Relaxed structures from a DFT study of gaseous Hf(vinyl)(NMe2)3; name: tris(dimethylamido)(vinyl)hafnium

They can include metastable forms and fragments. An ion may have rearranged or come apart. Learned potentials proposed many of the starting structures.

The neutral form of Hf(vinyl)(NMe2)3 (8 C, 21 H, 1 Hf and 3 N atoms, singlet), relaxed in ωB97X-D3(BJ):
33
pbc="F F F"
Hf -0.029 0.019 0.219
C -2.494 -1.031 1.847
C -1.346 -0.348 2.011
H -3.204 -1.235 2.663
H -2.794 -1.436 0.868
H -1.159 0.001 3.04
C 2.926 -1.246 0.354
N 1.899 -0.316 0.76
C 2.303 0.569 1.838
H 3.829 -0.724 -0.019
H 3.246 -1.899 1.191
H 2.556 -1.893 -0.457
H 1.472 1.249 2.115
H 2.578 0.015 2.756
H 3.161 1.21 1.556
C -0.504 -2.65 -0.804
N -0.636 -1.269 -1.232
C -1.214 -1.121 -2.547
H -0.064 -2.702 0.212
H -1.482 -3.168 -0.748
H 0.154 -3.236 -1.474
H -2.231 -1.56 -2.602
H -1.292 -0.055 -2.811
H -0.601 -1.615 -3.325
C -1.669 2.236 -0.711
N -0.291 1.951 -0.354
C 0.582 3.097 -0.459
H -1.769 2.567 -1.764
H -2.297 1.332 -0.593
H -2.115 3.017 -0.065
H 1.61 2.822 -0.173
H 0.256 3.926 0.2
H 0.618 3.494 -1.493

The cation of Hf(vinyl)(NMe2)3 (8 C, 21 H, 1 Hf and 3 N atoms, charge +1, doublet), relaxed in ωB97X-D3(BJ):
33
pbc="F F F"
Hf -0.33 -0.336 0.425
C -2.88 0.018 0.995
C -1.948 -0.384 1.879
H -3.931 0.248 1.213
H -2.651 0.14 -0.09
H -2.232 -0.509 2.929
C 2.806 -1.012 0.842
N 1.529 -0.405 1.175
C 1.56 0.317 2.446
H 3.595 -0.246 0.73
H 3.127 -1.71 1.635
H 2.735 -1.578 -0.096
H 0.562 0.736 2.688
H 1.83 -0.345 3.287
H 2.277 1.157 2.419
C 0.552 -1.611 -2.04
N -0.585 -1.564 -1.128
C -1.649 -2.49 -1.49
H 1.334 -0.891 -1.73
H 1.022 -2.611 -2.063
H 0.255 -1.349 -3.071
H -1.281 -3.53 -1.506
H -2.472 -2.434 -0.763
H -2.053 -2.257 -2.492
C -0.408 2.866 0.445
N -0.215 1.732 -0.425
C 0.13 2.054 -1.786
H -1.222 3.504 0.055
H -0.663 2.545 1.464
H 0.51 3.481 0.468
H 0.102 1.16 -2.42
H 1.15 2.483 -1.808
H -0.555 2.821 -2.187

The anion of Hf(vinyl)(NMe2)3 (8 C, 21 H, 1 Hf and 3 N atoms, charge -1, doublet), relaxed in ωB97X-D3(BJ):
33
pbc="F F F"
Hf -0.345 -0.051 0.317
C -2.904 -0.821 2.45
C -1.802 -0.233 1.822
H -3.332 -0.453 3.394
H -3.401 -1.698 2.012
H -1.405 0.658 2.392
C 2.711 -0.277 0.355
N 1.551 -0.281 1.212
C 1.919 -0.377 2.602
H 3.389 0.588 0.542
H 3.332 -1.196 0.475
H 2.414 -0.235 -0.708
H 1.016 -0.393 3.232
H 2.496 -1.305 2.821
H 2.558 0.475 2.936
C 0.26 -2.712 -1.21
N -0.388 -1.426 -1.269
C -1.093 -1.219 -2.509
H 0.794 -2.83 -0.252
H -0.457 -3.559 -1.296
H 1.01 -2.847 -2.025
H -1.895 -1.972 -2.677
H -1.568 -0.224 -2.519
H -0.417 -1.274 -3.394
C -1.352 2.979 -0.208
N -0.526 1.854 -0.566
C 0.359 2.17 -1.661
H -1.99 3.32 -1.056
H -2.023 2.706 0.621
H -0.753 3.865 0.11
H 0.966 1.291 -1.942
H 1.068 2.996 -1.422
H -0.193 2.482 -2.578

The neutral form of Hf(vinyl)(NMe2)2 (6 C, 15 H, 1 Hf and 2 N atoms, doublet), relaxed in ωB97X-D3(BJ):
24
pbc="F F F"
Hf -0.219 0.121 0.602
C -2.068 -0.598 2.332
C -2.086 0.571 1.662
H -2.762 -0.912 3.124
H -1.306 -1.385 2.122
H -2.862 1.301 1.915
C 1.751 1.823 -1.313
N 0.872 1.643 -0.18
C 0.68 2.861 0.588
H 1.369 2.597 -2.007
H 2.767 2.134 -1
H 1.845 0.886 -1.883
H 0.004 2.68 1.448
H 1.632 3.247 1.003
H 0.218 3.669 -0.013
C -1.153 -2.586 -0.795
N -0.144 -1.606 -0.458
C 1.163 -1.91 -1.011
H -2.122 -2.306 -0.354
H -1.295 -2.668 -1.89
H -0.886 -3.594 -0.419
H 1.156 -1.921 -2.119
H 1.905 -1.155 -0.691
H 1.541 -2.891 -0.665

The cation of Hf(vinyl)(NMe2)2 (6 C, 15 H, 1 Hf and 2 N atoms, charge +1, singlet), relaxed in ωB97X-D3(BJ):
24
pbc="F F F"
Hf -0.16 0.104 -0.684
C -0.332 2.006 -2.336
C -0.82 2.105 -1.087
H -0.477 2.703 -3.172
H 0.34 1.163 -2.659
H -1.437 2.964 -0.808
C 2.099 -1.166 0.54
N 1.687 0.128 -0.007
C 2.693 1.175 0.128
H 3.013 -1.532 0.043
H 2.285 -1.109 1.626
H 1.312 -1.929 0.379
H 3.625 0.888 -0.388
H 2.325 2.115 -0.307
H 2.927 1.355 1.191
C -1.377 -1.714 1.68
N -1.412 -0.906 0.47
C -2.769 -0.693 -0.042
H -1.788 -2.721 1.494
H -1.975 -1.242 2.478
H -0.346 -1.819 2.044
H -2.754 -0.072 -0.964
H -3.402 -0.156 0.684
H -3.256 -1.648 -0.303

The anion of Hf(vinyl)(NMe2)2 (6 C, 15 H, 1 Hf and 2 N atoms, charge -1, singlet), relaxed in ωB97X-D3(BJ):
24
pbc="F F F"
Hf -0.363 -0.521 0.397
C -1.819 -0.777 2.604
C -2.311 -0.928 1.353
H -0.757 -0.493 2.781
H -2.365 -0.912 3.551
H -3.356 -1.247 1.248
C 2.088 1.215 0.493
N 0.705 1.174 0.904
C 0.292 2.347 1.624
H 2.367 0.27 -0.01
H 2.786 1.33 1.349
H 2.292 2.053 -0.214
H 0.869 2.489 2.566
H 0.416 3.277 1.026
H -0.776 2.273 1.892
C 0.633 -0.29 -2.625
N -0.053 -1.01 -1.587
C -0.652 -2.236 -2.055
H 1.037 0.658 -2.234
H 1.484 -0.869 -3.051
H -0.038 -0.033 -3.475
H 0.095 -2.945 -2.471
H -1.156 -2.763 -1.223
H -1.419 -2.06 -2.845
